crystal	space group	system	method	remark	isotropic component of the phosphorus-31 hyperfine tensor [MHz]	axial hyperfine parameter b of phosphorus-31 (with A∥ = a + 2b) [MHz]
zinc-blende InP	#216	Si_In-P_In complex, charge +2, spin 1/2, about Cs symmetry, nucleus: P with 3 P at 2.24 to 2.25 Å, part of the defect, 2.8 Å from the atom with the most spin	r²SCAN on HSE06 geometries	the isotropic part lacks core polarization	1608	64.0